sapphire (alumina), complex of a nitrogen substitutional on oxygen and an oxygen monovacancy, N↑ − N↓ equivalent to 1 μB at q = 0 and 0 μB at q = -1
functional: DFT-HSE06
remark: from an extrapolated curve; such barriers missed their lab check, and real ones can be far lower
classical h⁺ capture barrier (CCD curve crossing, q_initial = -1): 1.79 eV

ruthenium (Ru) [P6₃/mmc], potassium diffusion by exchange with a vacancy, on the Ru sublattice, in a pair with one Ru vacancy
functional: optB86b-vdW on r2SCAN geometries
remark: the same calculation in r2SCAN missed its lab check on differences between solutes
activation energy for diffusion including vacancy formation, thermal equilibrium vacancies: 4.02 eV
extrinsic diffusion activation energy (fixed vacancy concentration): 1.08 eV

amorphous InGaZnO4 (cooled at 3 K/ps), O atom (bonded to 3 In and 1 Ga; 3.08 Å from the defect) at an O vacancy with one H 2.2 Å away (charge -1; as H on metal; the missing O was bonded to 1 In, 1 Ga and 2 Zn; the metals nearest to the vacant site are Ga at 1.7 Å, Zn at 1.8 Å, Zn at 2.3 Å, In at 2.4 Å and Zn at 2.9 Å)
functional: DFT-r2SCAN
remark: not checked against measurements; a learned potential made the glass; metals trap two of the electrons, and in HSE06 such forms are almost never as stable as charge +1; without the cell's charged background, about 0.2 eV higher per unit of positive charge; with the core hole its sign may differ
O 1s binding energy shift in the initial-state approximation, relative to the O mean in the pristine film: 0.07 eV
initial-state ΔBE(O 1s) vs. the same atom without the defect: -0.14 eV

Sb-doped anatase TiO₂ (I41/amd) with 1.56% of the Ti sites substituted (4.6×10²⁰ cm⁻³), neutral dopants in a periodic supercell, undoped r2SCAN lattice parameters, without SOC
functional: LAK on r2SCAN geometries
remark: not checked against measurements
Fermi-surface band velocity as a fraction of the undoped band's, corrected for folding by the dopant superlattice: 0.98
unfolded spectral weight at the Fermi level: 97 %
site-projected band weight on Sb (Fermi surface): 0.0 %
projection of the pristine host band onto the atom the dopant replaces, at the Fermi surface: 1.5 %

α-quartz GeO2 [P3121], vacancy of Ge next to a vacancy of O, charge +1, spin 1/2, about C1 symmetry, nucleus: Ge with 4 O at 1.74 to 1.75 Å, 4.42 Å from the atom with the most spin
functional: DFT-HSE06
nuclear quadrupole coupling constant C_Q of ⁷³Ge: 6.82 MHz
η_Q: 0.61
atomic spin population (Voronoi partitioning): 0.000 electrons

gallium zinc oxide (amorphous, 2 Ga per 1 Zn), Zn atom (bonded to 4 O at 1.94 to 2.03 Å), pristine structure from quench run 3
functional: LAK on r2SCAN geometries
remark: such values missed their lab check; a learned potential made the glass
C_Q(⁶⁷Zn): -19.0 MHz

wurtzite gallium nitride, complex of a beryllium substitutional on gallium and a fluorine substitutional on nitrogen, charge -1, C1 but nearly Cs symmetry, local vibrational mode: the highest of 4
functional: RPBE at r2SCAN's lattice
remark: may lie within the host's longitudinal optical band
harmonic frequency: 740 cm⁻¹

WOF₄* dissociation into WOF₃* and F* on the Si-terminated (112) surface of tetragonal WSi₂ with 18.5 preadsorbed W atoms per nm², in-plane cell area 1.24 nm²
functional: harmonic transition-state theory on RPBE//rev-vdW-DF2
remark: an adsorbed state may be short-lived; it may split as it lands; the layer is metastable; only an estimate, as no saddle converged; may be too fast, as any rise to the separated fragments isn't counted
log10 k_f(200 °C) in s⁻¹: 12.7
log10 k_f(300 °C) in s⁻¹: 12.7
log10 k_f(400 °C) in s⁻¹: 12.7

niobium disilicide (NbSi₂) [P6₂22], titanium diffusion by exchange with a vacancy, on the Nb sublattice, in a pair with one Nb vacancy
functional: optB86b-vdW on r2SCAN geometries
remark: not checked against measurements; an upper bound; activation energies built on it missed their lab check
migration barrier E_m (∥ [001]): 4.58 eV
upper bound on the barrier to 3D long-range migration, E_m: 4.89 eV
maximum saddle-point energy of the dopant-moving jumps, with the lowest dopant–vacancy pair as zero: 4.07 eV

gaseous VCp(OH), name: (cyclopentadienyl)(hydroxo)vanadium
functional: binary-encounter-Bethe (BEB) theory on G0W0 levels//ωB97X-D3(BJ)
remark: not checked against measurements
total EI cross section (50 eV): 17.5 Å²
total EI cross section (70 eV): 18.5 Å²
total EI cross section (100 eV): 18.2 Å²
total EI cross section (200 eV): 14.7 Å²
total EI cross section (500 eV): 8.83 Å²
total EI cross section (1000 eV): 5.41 Å²

reaction Ru(Me-amd)* → Ru* + Me-amd* on Al/Ru-terminated RuAl(110), Me-amd: N,N'-dimethylacetamidinate
functional: rev-vdW-DF2
breaking Ru-N bond distance at the TS: 2.63 Å
ν_imag of the transition state (magnitude, slab frozen): 95 cm⁻¹
net Bader charge of the adsorbate at the transition state: -1.26 e
ZPE correction to the forward barrier: 0.00 eV

Ni at the Σ13 (320)[001] symmetric tilt grain boundary in fcc Cu, 1 solute atom per 0.69 nm²
functional: DFT-r2SCAN
remark: only its sign was checked against measurements
effect of solute on work of separation, per solute atom, Rice-Wang (positive = cohesion-enhancing, negative = embrittling), ground-state solute site on either fracture surface: 0.01 eV
change in work of separation per unit area (solute at its most stable site on either fracture surface): 0.00 J m-2

OH-terminated α-cristobalite SiO₂(101) bearing 4.9 single Si–OH groups per square nanometer, W atom (in a molecule with no bond to the surface; bonded to 4 N) of intact adsorbed W(NtBu)2(NMe2)2, adsorbed at an areal density of 0.61/nm²
functional: r2SCAN ΔSCF on r2SCAN+rVV10 geometries
remark: not checked against measurements; less sure for a transition metal in a compound
core-level W 4f7/2 binding-energy shift (relative to W bonded to 4 N in gaseous W(NtBu)2(NMe2)2): 0.61 eV
initial-state part of the W 4f7/2 shift (relative to W bonded to 4 N in gaseous W(NtBu)2(NMe2)2): 1.18 eV
final-state (screening) part of the W 4f7/2 shift (relative to W bonded to 4 N in gaseous W(NtBu)2(NMe2)2): -0.57 eV

the reaction Co(tmeda)Cl2(g) + 5/3 Al(CH3)3(g) → CoAl(s) + 2/3 AlCl3(g) + 9/2 C2H4(g) + 2 HCN(g) + 11/2 H2(g), tmeda: tetramethylethylenediamine
functional: optB88-vdW//rev-vdW-DF2
remark: this method missed its lab check, putting depositions too far uphill
electronic energy change of the reaction, ΔE: 5.34 eV
Gibbs free energy change at 200 °C for gaseous reactants and products each at 1 bar: -2.35 eV
Gibbs free energy change at 300 °C for gaseous reactants and products each at 1 bar: -3.65 eV
Gibbs free energy change at 400 °C for gaseous reactants and products each at 1 bar: -4.95 eV

bare tetragonal SrTiO3(001), TiO2-ended, ordered monolayer of the carboxylic acid C19H38O2 (R-COOH → RCOO* + H*, R = octadecyl, H* on a surface anion)
functional: BEEF-vdW on rev-vdW-DF2 geometries
remark: not checked against measurements; a small difference, which magnifies errors
reaction energy ΔE_r per molecule inserted into the monolayer (from 3.30 to 4.95 molecules/nm², negative if downhill): -1.5 eV

AlHF₂ adspecies on the Al termination of Ni₂Al₃(10-11)
functional: rev-vdW-DF2
remark: this method missed its lab check on binding energies
ΔG_ads (harmonic approximation, 200 °C, 10 Pa): -1.02 eV
ΔG_ads (harmonic approximation, 300 °C, 10 Pa): -0.76 eV
ΔG_ads (harmonic approximation, 400 °C, 10 Pa): -0.50 eV

rock-salt magnesium oxide, complex of a nitrogen substitutional on oxygen and a titanium substitutional on magnesium, charge 0, spin 1/2, about C4v symmetry, nucleus: Ti with 1 N at 1.89 Å and 5 O at 2.13 to 2.20 Å, part of the defect and with the most spin
functional: r2SCAN on HSE06 geometries
atomic spin population (Voronoi partitioning): 0.898 electrons

the aqueous cleavage of the Ge-Si bond of Ge(OH)3-SiH3 (a cluster model of SiGe) by F⁻ with NH4⁺, 3 further explicit waters, etchant at 1 mol/L, its parts already together, associative path
functional: LC-ωPBE-D3(BJ)/SMD//B3LYP-D4
remark: this method missed its lab check; ωB97M-V's barriers for Ge and SiGe are far above those from measured etch rates
Δ‡G at 25 °C (greatest increase from the reactants or any preceding local minimum): 165.1 kJ mol⁻¹
log₁₀(k_TST/s⁻¹) per bond (25 °C, [preassociated etchant] = 1 M): -16.1

2-atom rhenium cluster supported on the bare (10-10) surface of wurtzite ZnO, most stable configuration found, no reaction with the surface
functional: rev-vdW-DF2
remark: the same calculation in r2SCAN+rVV10 missed its lab check; rests on an intact structure that is metastable against reacting with the surface; a cluster reacted with the surface in this method
binding energy per atom relative to isolated adatoms (positive = bound): 2.28 eV
detachment energy of one atom to an isolated adatom: 4.55 eV
energy per metal atom referenced to the bulk phase of the metal: 3.92 eV
per-atom atomisation energy of the adsorbed cluster into gas-phase atoms, leaving the clean slab: 4.16 eV

non-crystalline Si₂N₂O with functional groups at areal densities of 1.7 nm⁻² (NH₂), 3.4 nm⁻² (OH) and 3.4 nm⁻² (NH), etch step (*N)(*O)2Si(NH2) + HF(g) + H2O(g) → (*N)(*O)SiF(NH2) + *OH + H2O(g) (HF breaking the Si-O back bond, with H2O as the proton's relay), Si site with initial bond lengths Si-O 1.63, 1.64 Å and Si-N 1.71, 1.72 Å, breaking the 1.63 Å bond, 1.18 nm² cell
functional: r2SCAN+rVV10
remark: this method missed its lab check on barriers; a better way to the gas may need less; a higher saddle may lie on the way; a lower path may exist; its edge-sharing tetrahedra may be unusually reactive; one patch of a glass that a learned potential made; one site of one small amorphous model; the surface is metastable, as it has a lower form
overall reaction barrier, taken as the greatest climb from any state to a later one on the energy profile including desorption: 1.37 eV

MgZnO₂ (space group 26, Pmc2₁) with an Hf concentration of 6.6×10²⁰ cm⁻³ on Zn sites (3.12% of them), non-SOC calculation, ordered alloy host at its undoped r2SCAN lattice constants, periodic neutral impurity array
functional: DFT-r2SCAN
remark: not checked against measurements
shift of the lowest VBM sublevel (doped − undoped): -0.046 eV
SW of the lowest VBM sublevel: 16 %
ΔE on doping of the 2nd-lowest split VBM level: 0.009 eV
spectral weight carried by the second-lowest component of the split valence band maximum: 66 %

bare Au(111) substrate, ordered monolayer of the phosphonic acid C12H11O3P (R-PO(OH)2 → RPO3H* + ½ H2, R = biphenyl-4-yl), grafting density 3.92 molecules/nm², 2 per simulation cell
functional: rev-vdW-DF2
remark: not checked against measurements; without the herringbone reconstruction
SAM formation energy per molecule vs the unfunctionalized surface and gas-phase precursor (negative if exothermic): -1.01 eV
area-normalized reaction energy with respect to the uncoated substrate and the vapor (negative values favorable): -4.0 eV/nm²
work function of the bare surface: 5.49 eV

gallium zinc oxide (amorphous, 1 Ga per 1 Zn), O atom (bonded to 1 Ga and 2 Zn; 3.87 Å from the defect) at an O vacancy holding one H (charge -1; as H on metal; the missing O was bonded to 2 Ga and 1 Zn; nearest metals Ga at 1.4 Å, Ga at 2.0 Å, Zn at 2.0 Å, Ga at 3.3 Å and Ga at 3.5 Å)
functional: DFT-r2SCAN
remark: such values missed their lab check; a learned potential made the glass; metals trap two of the electrons; includes a lasting rearrangement of the glass
¹⁷O NMR quadrupolar coupling parameter C_Q: 4.65 MHz
asymmetry parameter η of the electric field gradient tensor: 0.40

amorphous In₂O₃ with one added Ge atom, charge state +4, averaged over cells
functional: DFT-r2SCAN
remark: not checked against measurements; a learned potential made the glass; a lower path may be missing
ΔE‡ for 10 Å migration from the lowest-energy site: 3.09 eV

gallium zinc oxide (amorphous, 1 Ga per 5 Zn), O atom (bonded to 1 Ga and 3 Zn at 1.86 to 2.09 Å), pristine structure from quench run 6
functional: r2SCAN with semicore states
remark: such values missed their lab check; a learned potential made the glass; the sign means little, as η is near 1
¹⁷O NMR quadrupolar coupling parameter C_Q: -1.97 MHz

beta-gallium oxide [C2/m], complex of a hafnium substitutional on gallium and a gallium monovacancy, first Ga site 4-coordinate by O, mean 1.84 Å, second Ga site 4-coordinate by O, mean 1.84 Å, spin-only moments 1 μB (charge -1) and 0 μB (charge -2), charge -1 in a higher-lying local minimum
functional: HISS
remark: it has rearranged away from the named sites; one charge is never the lowest (negative U); this method missed its lab check
(-/2-) CTL above the VBM: 2.12 eV
(-/2-) CTL below the CBM: 3.27 eV

elementary step *SiCl₃CH₃ → *SiCl₂CH₃ + *Cl on tetragonal-phase MoSi₂(110) with mixed Mo/Si termination
functional: optB88-vdW//rev-vdW-DF2
remark: the same calculation in rev-vdW-DF2 missed its lab check; the saddle has no imaginary mode on a rigid slab
barrier height from the adsorbed reactant to the transition state: 0.47 eV
transition-state energy relative to the gas-phase reactant: -1.26 eV

gaseous CoF2(OH), name: difluoro(hydroxo)cobalt
functional: binary-encounter-Bethe (BEB) theory on G0W0 levels//ωB97X-D3(BJ)
remark: not checked against measurements
total EI cross section (200 eV): 7.04 Å²
total EI cross section (500 eV): 4.82 Å²
total EI cross section (1000 eV): 3.12 Å²

triniobium aluminide (Nb₃Al) [Pm-3n], free-standing 0.63 nm diameter [111] nanowire, 16 atoms/cell, cell formula Al₄Nb₁₂, 300 K, I ∥ wire axis
functional: PBEsol + non-self-consistent spin-orbit coupling on rescaled r2SCAN geometries
remark: not checked against measurements; partly reconstructed from the ideal cut; functionals differ widely on its moments; its moments gain little, and may vanish with more k-points
ballistic conductance at -0.2 eV relative to the Fermi level: 1.63 G₀
ballistic conductance at -0.1 eV relative to the Fermi level: 1.07 G₀
ballistic conductance at +0.1 eV relative to the Fermi level: 1.22 G₀
ballistic conductance at +0.2 eV relative to the Fermi level: 1.64 G₀

gallium zinc oxide (amorphous, 5 Ga per 1 Zn), O atom (neighbours Ga at 1.83 Å (which has 4 O), Ga at 1.91 Å (4 O), Zn at 2.00 Å (5 O); 2.59 Å from the defect) at an O vacancy (charge 0; the missing O was bonded to 3 Ga; nearest metals Ga at 1.5 Å, Ga at 1.8 Å, Ga at 2.4 Å, Zn at 3.2 Å and Ga at 3.5 Å), spectrum broadened by 1 eV, photon energies calibrated using the experimental ZnO peak
functional: r2SCAN with a full core hole
remark: not checked against measurements; a learned potential made the glass
O K-edge absorption cross section at the 1st of 5 peaks: 1.02 Mb
X-ray absorption cross-section σ at the 2nd of 5 O K-edge peaks: 0.90 Mb
O K-edge NEXAFS cross section at the 3rd of 5 maxima: 0.46 Mb
O K-edge XAS peak cross-section (peak 4 of 5): 0.50 Mb
O K-edge XAS peak cross-section (peak 5 of 5): 0.43 Mb

indium gallium oxide (amorphous, 1 In per 5 Ga), Ga atom (neighbours O at 1.80, 1.80, 1.82 and 1.90 Å; nearest metal Ga at 2.82 Å; 3.75 Å from the defect) at an O vacancy (charge +2; the missing O was bonded to 4 Ga; nearest metals Ga at 2.2 Å, Ga at 2.3 Å, Ga at 3.1 Å, Ga at 3.1 Å and Ga at 3.1 Å)
functional: HSE06 on r2SCAN geometries
remark: such values missed their lab check; a learned potential made the glass; includes a lasting rearrangement of the glass
⁷¹Ga NMR quadrupolar coupling parameter C_Q: 27.0 MHz
asymmetry parameter η of the electric field gradient tensor: 0.71

ScCp3 adsorbed on Al/Sc-terminated Al3Sc(111) precovered with 3.4 C2H5 per nm², in-plane cell area 2.03 nm²
functional: rev-vdW-DF2
remark: the layer rearranges into a higher form than its reference, and a lower one may exist
total net Bader charge summed over the adsorbate atoms: -0.29 e
work function change upon adsorption, ΔΦ: -0.37 eV
top harmonic vibrational frequency of the adsorbed species: 3158 cm⁻¹